First-principles data

r²SCAN predicts that As replacing Ge in the amorphous layer at the Ti0.50Ge0.50/Ge interface (site 12, 7-fold Ti coordination, sample 2) has a volume added by the dopant of -0.292 Å³, an energy left once the dopant is taken out of 0.00045 eV and a volume change left once the dopant is taken out, in size of 0.17 Å³. kinetic Monte Carlo on BEEF-vdW (VASP) gives the oxygen adlayer formed by exposing Co(0001) to 30 langmuirs of O2 at 400 K an oxygen coverage of 0.33 ML. HSE06 (VASP, on relaxed structures) gives S hopping along Si²⁺-O-Si⁴⁺ at a Si(001)/SiO2 interface, model A (across 15: Si-O-Si 142°) a formation energy relative to the atom in crystalline Si of 1.14 eV and a migration barrier of 0.863 eV. PET-MAD (a learned potential) predicts that the Ge jump along the O-Si⁴⁺-O unit at site 4, with Si-O-Si angles of 128° and 177°, in model A of the Si(110)/SiO2 interface strained by -5.0% has a formation energy relative to the atom in crystalline Si of 4.12 eV and an energy change in the hop of 0.324 eV. PET-MAD (a learned potential, repeats: 2x2x1) gives S hopping along O-Si⁴⁺-CH2(for O) in amorphous SiO2 with an oxygen vacancy (around 128: Si-O-Si 166° and 131°) an energy change in the hop of -2.06 eV and a migration barrier of 1.97 eV. r²SCAN gives Sb for Si in plane 2 (site 4, with 2 Ti and 3 Si as neighbours) at a contact of amorphous Ti0.50Si0.50 on Si, sample 23 a volume added by the dopant of 8.14 Å³, an energy left once the dopant is taken out of 7e-05 eV and a volume change left once the dopant is taken out, in size of 0.040 Å³. r2SCAN (VASP, relaxed) predicts that In for Si in plane 3 (site 4, with 1 Ti and 4 Si as neighbours) at a contact of amorphous Ti0.50Si0.50 on Si, sample 2 has a segregation energy from the bulk of -1.06 eV, a shift of the electron barrier of 0.267 eV and a volume added by the dopant of 6.78 Å³. a tunnelling model on r2SCAN (VASP, relaxed) predicts that the phosphorus dopant replacing silicon at site 3 of plane 1, next to 2 Ti, 1 Ge and 2 Si atoms, at the interface between Si0.5Ge0.5 and amorphous Ti0.62(Si,Ge)0.38 (sample 1) has a log10 of the contact resistivity in Ω cm² of -9.18.